Simulation summary

formula; space group; system; functional; ΔQ (+1/0) [amu^½ Å]; maximum displacement of any atom between the q = +1 and q = 0 geometries [angstrom]
β-Si3N4; P63/m; Rh on Si's site, net spin 0 μB at charge +1 and 1 μB at charge 0; DD-r²SCAN; 1.53; 0.12